In2PSb (R3m), (11-20) surface, 8.8 Å film
functional: PW91
surface energy: 0.39 J m⁻²

Ti3CN2 (P-3m1), (10-10) surface, 5.2 Å film
functional: PET-OMAD-S (machine-learned potential)
surface energy: 3.50 J m⁻²